DFT results

| crystal | space group | case | theory | remark | result |
|---|---|---|---|---|---|
| monoclinic HZO | #7 | nitrogen-vacancy pair (N_O–V_O), polar o-phase, Hf/Zr on alternating (001) planes, q = -1, first O site: 2 × Hf at 2.12–2.24 Å, 2 × Zr at 2.15–2.26 Å, second O site: 2 × Hf at 2.13–2.25 Å, 2 × Zr at 2.13–2.26 Å | r2SCAN meta-GGA | such values missed their lab check, which had only other elements; the frozen core may make Hf's shifts 10 to 20% too large | initial-state shift in Hf 4f core-electron binding energy (ΔCEBE) from its perfect-crystal value, for a single atom 1.7 Å from the defect center -0.51 eV; initial-state shift in Hf 4f core-electron binding energy (ΔCEBE) from its perfect-crystal value, for a single atom 1.8 Å from the defect center -0.73 eV |
| clean Cu(111) surface | - | reaction Zr(NMe2)4 → C8H23N4Zr* + H* (by C-H scission; Zr(NMe2)4 = tetrakis(dimethylamido)zirconium), slab cell with a surface area of 0.88 nm² | optB88-vdW//r²SCAN+rVV10 | r2SCAN+rVV10 missed its lab check on barriers; crowded by its periodic images | surface reaction barrier starting from the adsorbed state 0.82 eV; transition-state level, with the zero of energy at the separated reactants -0.86 eV |
| amorphous InGaZnO4 | - | In atom (neighbours O at 2.14, 2.14, 2.15, 2.17 and 2.25 Å; nearest metal In at 3.19 Å; 4.31 Å from the defect) at an O vacancy holding one H (charge 0; as H on metal; the missing O was bonded to 1 In, 1 Ga and 1 Zn; nearest metals Ga at 1.8 Å, In at 2.0 Å, Zn at 2.5 Å, Zn at 2.8 Å and Ga at 3.6 Å) | LAK on r²SCAN geometries | a learned potential made the glass; it may ionize in a larger cell; this form is never the stable one in HSE06 | s-orbital spin population in the atom's PAW sphere 0.002 electrons; p contribution to the atom's net spin in its projector augmented-wave (PAW) sphere 0.001 electrons; d-orbital spin population in the atom's PAW sphere 0.000 electrons |
| I⁻ production by DEA to gas-phase SnF3I with SnF3 as the neutral fragment | - | - | B2GP-PLYP-D3(BJ)//ωB97X-D3(BJ) | not checked against measurements | thermodynamic threshold (T = 0 K) -0.40 eV |
| β-phase Si3N4 (0001) surface with areal densities of 6.0 NH2/nm² and 6.0 NH/nm² | - | band of the N-H stretch of hydrogen-bonded NH2 bonded to two Si (the lower in wavenumber of 2 such; one mode per cell) at the reacting site before the step N-MoF5* + N2H4 → N-MoF4(NHNH2)* + HF (earlier: MoF6 binds at N-H and loses F as HF; one surface proton had also moved), A_cell = 1.5 nm² | rev-vdW-DF2 | not checked against measurements | IR intensity per cell with the field normal to the surface 4.1 km/mol |
| product complex for the gas-phase silylation reaction Rh(CH2CHCH2)3 + SiH4 → Rh(CH2CHCH2)2(SiH3) + CH3CHCH2 | - | spin multiplicity 1 | r²SCAN-D4//ωB97X-D3(BJ) | not checked against measurements | H − H(separated reactants) at 298 K -77.5 kJ/mol |
| ferroelectric orthorhombic zirconium dioxide | - | carbon-for-zirconium substitution (C_Zr) | r2SCAN meta-GGA | - | minimum C–O interatomic distance in charge state 0 1.28 Å; off-center displacement of C (charge state 0) 1.28 Å; minimum C–O interatomic distance in charge state -2 1.29 Å; off-center displacement of C (charge state -2) 1.64 Å |
| polar dissociation of an isolated FeO(OH)2 molecule to FeO(OH)⁺ and OH⁻ by electron impact | - | - | r²SCAN-D4//ωB97X-D3(BJ) | not checked against measurements | thermodynamic threshold (T = 0 K) 10.98 eV |
| clean Rh(111) surface | - | C atom (bonded to 3 F, and to Rh of the surface) of intact adsorbed CF3, θ = 1.01 nm⁻² | r²SCAN+rVV10 | - | bond length d(C-F) 1.36 Å; distance from adsorbate C to the bonded surface Rh atom 2.01 Å; height h above the top non-H atom of the adsorbate-free slab 2.1 Å |
| an O vacancy near the interface of amorphous SiO2 on amorphous InGaZnO4 | - | 5.4 Å into the amorphous InGaZnO4 from interface 1, at a site bonded to 2 Ga + 1 In + 1 Zn | HSE06 hybrid DFT | one site in one model | total spin moment in charge state +2 0.00 Bohr magnetons; shortest Ga-Ga distance across the vacancy in charge state +2 3.38 Å |
| Li4RhH4 | I4/m | r2SCAN structure | HSE06 + Boltzmann transport with a constant mean free path | the same calculation in r2SCAN missed its lab check | apparent carrier concentration from the magnitude of the mean Hall coefficient at 295 K 1.69 ×10²² cm⁻³; μH(295 K) per nm of mean free path 1.74 cm2/V·s |
| SiH3 overlayer on Ti5Si3(0001) with both Si and Ti exposed | - | lateral cell area: 1.44 nm² | optB88-vdW//rev-vdW-DF2 | not checked against measurements; its magnetic state may differ from rev-vdW-DF2's | average formation energy per adsorbate with respect to SiH4 and H2 gases, 4.2 adsorbates/nm² -1.22 eV; average formation energy per adsorbate with respect to SiH4 and H2 gases, 5.6 adsorbates/nm² -0.98 eV |
| cubic tungsten | #229 | free-standing 0.67 nm thick (110) film, 3-atomic-layer slab, ordered H adsorption on the top side at a coverage of 7 × 10¹⁴ atoms/cm² | r2SCAN meta-GGA | not checked against measurements | adsorption energy per H atom relative to ½ H2 (negative = bound, no ZPE) -0.86 eV |
| amorphous SiO2 with 4.1 OH/nm² | - | MoO2Cl2 adsorbed on a full inhibitor layer of (diethylamino)trimethylsilane (bound by SiMe3(NEt2) + H* → SiC3H9* + C4H11N; 2.8 per nm²), less one molecule per cell,, slab cell with a surface area of 1.45 nm² | transition-state theory on optB88-vdW//r²SCAN+rVV10 | not checked against measurements; one patch of a glass that a learned potential made; the slab has a lower form; with estimated vibrations | log10(k_des/s⁻¹) for molecular desorption at 250 °C 11.4; log10(k_des/s⁻¹) for molecular desorption at 400 °C 12.8 |
| RP Sr3Zr2O7 | - | stress-free, space group Cmc21, the ideal Ruddlesden-Popper cell's axes a ≤ b, single domain at 0 K and fixed strain | DFT-LDA | not checked against measurements | static dielectric tensor component εaa 29.3; εb(0) 29.3; static εr along c 18.0 |
| cubic intermetallic Ni3Ga | #221 | superlattice intrinsic stacking fault on (111), rigid-body shift (1/3)[-1-12] | PBEsol on r²SCAN geometries | the same calculation in r2SCAN missed its lab check | fault energy per unit area -28.3 mJ/m² |